{"compound": "Ga2CrS4", "space_group": "P-1", "method": "r2SCAN+rVV10", "elastic constant (C24) [GPa]": -6.1, "elastic constant (C25) [GPa]": -0.6, "elastic constant (C26) [GPa]": -0.2, "elastic constant (C34) [GPa]": -1.0, "elastic constant (C35) [GPa]": 0.2, "elastic constant (C36) [GPa]": 1.0}
{"compound": "RbNaTlBi", "space_group": "R3m", "method": "r2SCAN+rVV10", "volume [Å³/atom]": 37.8}
{"compound": "Sc3Zr", "space_group": "P2_1/m", "method": "r²SCAN", "shear modulus [GPa]": 38.9, "Young's modulus [GPa]": 97.2, "Poisson ratio": 0.25, "density [g/cm³]": 3.83, "hydrostatic bulk modulus [GPa]": 64.1, "universal anisotropy index": 0.04}
{"compound": "HfPd", "space_group": "Cmcm", "method": "r²SCAN", "absorption of a small sphere in water (400 to 700 nm) [μm²/μm³]": 19, "absorption of a small sphere in water (700 to 1350 nm) [μm²/μm³]": 4.7}
{"compound": "Cs2MoSCl5", "space_group": "I4mm", "method": "r2SCAN+U+rVV10", "formation energy [eV/atom]": -1.55}
{"compound": "SrYMg6", "space_group": "Amm2", "method": "r²SCAN", "colour CIELAB (L*)": 86, "colour CIELAB (a*)": 3, "colour CIELAB (b*)": 7, "colour CIELAB (C*)": 7}
{"compound": "Tl3U3PuTe8", "space_group": "R-3m", "method": "r2SCAN+rVV10", "magnetisation [T]": 0.27, "spin polarisation at Fermi level [%]": 100}
{"compound": "C7H8MnN4O3", "space_group": "P-1", "method": "r2SCAN+rVV10", "computed least direct gap slope with log volume [eV]": 2.05, "log moment slope with log volume": 0.06, "hydrostatic bulk modulus [GPa]": 26.3}